formula  symmetry  theory  distance between nearest aluminum atoms [Å]  minimum calcium–aluminum bond distance d_min [Å]
Ca-Al compound Ca2Al3  Fdd2  r²SCAN  2.66  3.13